| crystal | space group | case | method | remark | result |
|---|---|---|---|---|---|
| Nb9Fe2Ru | C2/m, monoclinic | +2% (001) biaxial strain, out-of-plane dimension fixed | PBEsol | - | density of states N(E) averaged over approximately EF ± 0.4 eV 0.845 states/eV per atom; total energy per atom referenced to zero strain 17.71 meV atom⁻¹; average in-plane stress (σxx + σyy)/2 (tensile > 0) 8.530 GPa |
| AlNi3Pt4 | I4/mmm, tetragonal | - | LDA | - | density of states N(E) averaged over approximately EF ± 0.4 eV 1.349 states/eV per atom; max. atomic spin moment ms 0.000 Bohr magnetons |
| Ta2NbSi3C6 | P3m1, trigonal | - | HSE06 | - | density of states N(E) averaged over approximately EF ± 0.4 eV 0.231 states/eV per atom |
| Sc4Mo4Sn3Ge | I4mm | on the lattice of Sc4Nb4Sn3Ge | HSE06 | - | density of states N(E) averaged over approximately EF ± 0.4 eV 0.648 states/eV per atom |
| WIn2AsO8 | Cmmm, orthorhombic | - | HSE06 | - | density of states N(E) averaged over approximately EF ± 0.4 eV 0.103 states/eV per atom |
| Pt4AlGa3Ge4 | P-43m | - | r2SCAN | - | density of states N(E) averaged over approximately EF ± 0.4 eV 0.292 states/eV per atom |
| Ga3AlN3As | Pm, monoclinic | - | vdW-DF-cx | - | density of states N(E) averaged over approximately EF ± 0.4 eV 0.054 states/eV per atom |
| In4TeN3 | Pm-3m, cubic | - | LDA | - | density of states N(E) averaged over approximately EF ± 0.4 eV 0.148 states/eV per atom |
| W3Mo3Al2C4 | P3m1, trigonal | - | r2SCAN | - | density of states N(E) averaged over approximately EF ± 0.4 eV 0.727 states/eV per atom |
| Ir3Si2 | C2/m, monoclinic | - | HSE06 | - | density of states N(E) averaged over approximately EF ± 0.4 eV 0.167 states/eV per atom |
| NbCr2C2N | Amm2, orthorhombic | - | r2SCAN | - | density of states N(E) averaged over approximately EF ± 0.4 eV 0.339 states/eV per atom |
| Zr4SnGe | Imma | - | HSE06 | - | density of states N(E) averaged over approximately EF ± 0.4 eV 0.613 states/eV per atom; Zr2Ge–Zr2Sn mixing energy (P4/nmm endmembers as reference) 27.06 meV atom⁻¹ |
| TaCrIr10 | C2/m | - | AM05+SOC | - | density of states N(E) averaged over approximately EF ± 0.4 eV 0.816 states/eV per atom; max. atomic spin moment ms 1.253 Bohr magnetons; max. abs. orbital moment on a single atom 0.074 Bohr magnetons |
| Ba3FeBi2O9 | P-3m1 | +2.25% shear strain between [11-20] and [1-100] | PBEsol | - | density of states N(E) averaged over approximately EF ± 0.4 eV 0.190 states/eV per atom; spin polarization near EF -40.08 %; max. atomic spin moment ms 2.632 Bohr magnetons; total energy per atom referenced to zero strain 1.378 meV atom⁻¹; tangential stress 1.309 GPa |
| Al2MoNi | Cmmm | - | HISS | - | density of states N(E) averaged over approximately EF ± 0.4 eV 0.279 states/eV per atom |
| TaMoAu | Cmmm | - | MN15-L | - | density of states N(E) averaged over approximately EF ± 0.4 eV 0.638 states/eV per atom |
| Fe4Al3GaGe4 | I4mm, tetragonal | - | LDA | - | density of states N(E) averaged over approximately EF ± 0.4 eV 0.620 states/eV per atom |
| ZnZr3O | Pm-3m, cubic | - | PBEsol | - | density of states N(E) averaged over approximately EF ± 0.4 eV 0.906 states/eV per atom; maximum zone-centre vibrational frequency of the computational cell 540.1 cm-1 |
| La2PtAg3 | Pmm2, orthorhombic | - | HISS | - | density of states N(E) averaged over approximately EF ± 0.4 eV 0.549 states/eV per atom |
| SrCu2O3 | Pmmn, orthorhombic | - | HSE12s | - | density of states N(E) averaged over approximately EF ± 0.4 eV 0.239 states/eV per atom |
| TiVSi2C4 | Pm, monoclinic | - | LDA | - | density of states N(E) averaged over approximately EF ± 0.4 eV 0.430 states/eV per atom; TiSi3C4–TiV3C4 mixing energy (Pmm2 endmembers as reference) 76.13 meV atom⁻¹ |
| TiSe | Pnma | - | r2SCAN | - | density of states N(E) averaged over approximately EF ± 0.4 eV 0.572 states/eV per atom |
| W2Al | I4/mcm, tetragonal | - | HSE06 | - | density of states N(E) averaged over approximately EF ± 0.4 eV 0.408 states/eV per atom; maximum zone-centre vibrational frequency of the computational cell 556.9 cm-1 |
| GeP2 | Pa-3, cubic | - | SCAN | - | density of states N(E) averaged over approximately EF ± 0.4 eV 0.238 states/eV per atom |
| Hf2Ti3NbN6 | P-3m1, trigonal | - | LDA | - | density of states N(E) averaged over approximately EF ± 0.4 eV 0.415 states/eV per atom |
| Zr3Se2 | I4/mmm, tetragonal | - | GFN1-xTB (tight binding) | doubtful: it relaxed to a cell whose proportions differ from the given one's by over 8% | density of states N(E) averaged over approximately EF ± 0.4 eV 3.578 states/eV per atom |
| tetragonal Heusler FeRh2Sn | - | - | rev-vdW-DF2 | not the ground state | density of states N(E) averaged over approximately EF ± 0.4 eV 1.248 states/eV per atom; max. atomic spin moment ms 2.982 Bohr magnetons |
| Ni8Al3B | P422, tetragonal | - | BLYP | - | density of states N(E) averaged over approximately EF ± 0.4 eV 0.692 states/eV per atom |
| Ti5S2Se6Te2 | P3m1, trigonal | -1% (0001) biaxial strain | LDA | - | density of states N(E) averaged over approximately EF ± 0.4 eV 0.458 states/eV per atom |
| FeRu3Cu2Al6 | I4mm | - | HSE06 | - | density of states N(E) averaged over approximately EF ± 0.4 eV 0.227 states/eV per atom |
| Ba2Br5 | Ibam | -2.25% biaxial strain in the (001) plane, other dimensions held | r2SCAN+SOC | - | density of states N(E) averaged over approximately EF ± 0.4 eV 0.230 states/eV per atom |
| W2TiMoSe8 | Pmm2, orthorhombic | under +1.5% shear between [010] and [100] | HSEsol+SOC | - | density of states N(E) averaged over approximately EF ± 0.4 eV 0.199 states/eV per atom |